DFT results

Task: estimate the r²SCAN+rVV10 result for a C_As center (site 5 of 5) in ordered InP₀.₁₂₅As₀.₈₇₅ (No. 25) (1 in 14).
Answer: ΔE_sub 3.38 eV

Q: What does HSE06+D3(BJ) give for a neutral C_Cu center in Cu₂PtC₆N₈H₆ (No. 164) (69-atom cell, from the pure elements) (remark: doubtful: it includes the strain energy of another functional's geometry)?
A: The ΔE_f is 8.62 eV.